DFT results

When Ta₁₂W₄InSe₇ (No. 99) is calculated with r2SCAN+rVV10, the volume is 18.2 Å³/atom.